When the initial uptake of RuO4 after the inhibitor 1-hexyne (100 Pa; a layer with a one-molecule gap in each cell wherever it stays) on pristine Cu(111) against a methylated amorphous SiO2 model of SiOCH bearing 2.8 Si-CH3 and 1.4 OH groups per nm² (precursor supplied at 10 Pa) is calculated with transition-state theory on r2SCAN+rVV10 (no better than guessing on published processes) (remark: this method missed its lab check on sticking probabilities; first steps on ideal surfaces, not a film's selectivity; one patch of a glass that a learned potential made; the slab may have a lower form; this approach missed its lab check on selectivity; uptake on Cu(111) may be too high; uptake on SiOCH may be too low), the log10 of the uptake selectivity for Cu(111) over SiOCH (ratio of rates) at 250 °C is 11.5 and the log10 of the uptake selectivity for Cu(111) over SiOCH (ratio of rates) at 350 °C is 10.2.